Calculations on La₄NBr₅ in No. 12 with r2SCAN+rVV10 yield a dNN(La–N) of 2.50 Å and a dNN(La–Br) of 3.02 Å.

Calculations on Y₄SiAs₂S in No. 10 with DFT (r2SCAN) yield a dNN(Y–Si) of 2.86 Å, a dNN(Y–As) of 2.87 Å and a dNN(Y–S) of 2.88 Å.